We ran HSE06, as a correction to r2SCAN+rVV10 on the (100) surface of spinel ZnGa2O4 (Fd-3m) and found that its IP_HSE06 is 7.54 eV and its electron affinity (EA) from the HSE06 hybrid functional is 3.13 eV. We ran LDA against the same mixture relaxed again on γ-Li$_8$Ag$_5$ (compare: mixture) and found that its LDA decomposition energy (compound minus competing-phase mixture) is -6 meV atom⁻¹. We ran r2SCANh on chalcopyrite-type CuPN$_2$ and found that its net magnetic moment μ is 0.0 μ_B/atom. We ran the study of a defect in DD-RSH-CAM (on r2SCAN+rVV10's structures) on interstitial H in Al2SbAs (P-4m2) and found that its acceptor charge transition level (CTL) of the defect above E$_V$ in DD-RSH-CAM is 0.85 eV, its distance of the deepest charge transition level from the closer band edge, calculated with DD-RSH-CAM is 0.56 eV and its depth of the hydrogen interstitial donor level below the conduction band edge, from DD-RSH-CAM is 0.56 eV. We ran r2SCAN on Mg2Rh3P (Cmmm) (no spin) and found that its theoretical band gap is 0.0 eV. When Ba$_{15}$MnO$_4$F$_{24}$ (20$\bar{3}$) (Cm) is calculated with r2SCAN, the specific surface energy is 0.4 J m⁻². We ran r2SCAN on KLu$_2$CuS$_4$ (Cmcm) and found that its net magnetic moment μ is 0.0 μ_B/atom. When Sc$_2$SiS (010) (Cmcm) is calculated with r2SCAN, the E$_{vac}$ − E$_F$ is 3.2 eV.